First-principles data

According to r2SCAN, tetragonal Al4CuIr3 (space group P4/mmm) has a calculated bandgap energy of 0.00 eV.
According to HSE06+D3, orthorhombic phosphorus(III) fluoride (space group Ama2) has a calculated bandgap energy of 7.28 eV.
At the PBEsol+DMFT level, trigonal C2P2VZr3 (space group P-3m1) shows a calculated bandgap energy of 0.00 eV.
According to WC, tetragonal scheelite bismuth vanadium tetraoxide (+1.6% (001) biaxial strain, out-of-plane dimension fixed) has a calculated bandgap energy of 2.31 eV.